Computed values

Task: estimate the hybrid DFT (HSE06) result for LaAlWO6 (P312).
Answer: volume 12.8 Å³/atom

Q: What does r²SCAN+rVV10 give for PbPoSe3 (R3m)?
A: The bulk modulus is 33 GPa.

Task: estimate the r²SCAN+rVV10 result for Sn2Sb (R-3m).
Answer: plasma frequency along a 1.42 eV, plasma frequency along b 1.42 eV, plasma frequency along c 1.27 eV and highest plasma frequency of any direction 1.42 eV

Task: estimate the r²SCAN+U+rVV10 result for AlWO4 (C2/m).
Answer: net magnetic moment 0.00 μB/atom